Ni3Sn4 on InGaP2(001); DFT-r2SCAN; interfacial energy σ 0.75 J/m^2
P4/mbm YB4(100)/Im-3m Fe(111) stack; r²SCAN+rVV10; W_sep 3.25 J/m^2; shortest interfacial contact distance 1.99 angstrom; work function of the film minus that of the substrate -0.02 eV
P41212 Ti5Si4(001)/P6/mmm VB2(10-12) stack; r²SCAN+rVV10; W_sep 3.79 J/m^2; shortest interfacial contact distance 2.03 angstrom; work function of the film minus that of the substrate -0.25 eV
a-ZrO2/crystalline Pt3Ag interface, interfacial oxygen 7 nm⁻²; DFT-r2SCAN (remark: a learned potential made the glass; this method failed its lab check); effective workfunction Φ_eff 6.309 eV
P6222 NbSi2(10-11)/Fm-3m LaN(100) stack; r²SCAN+rVV10; shortest interfacial contact distance 1.71 angstrom; interface dipole Δ 2.38 eV
F-43m GaP(110)/P-1 Mg2V2O7(001) stack; r²SCAN+rVV10; W_sep 0.63 J/m^2; shortest interfacial contact distance 2.02 angstrom; interface dipole Δ 1.00 eV
Pmmn Cu3Al(021)/Pnma BaCu2S2(100) stack; r²SCAN+rVV10; shortest interfacial contact distance 2.31 angstrom; interface dipole Δ 0.05 eV
interface between a-Ta0.9La0.1O1.46N0.63 and GaN; DFT-r2SCAN (remark: a learned potential made the glass); gate insulator density ρ_ins 7.737 g cm⁻³; high-frequency dielectric constant of the insulator 5.120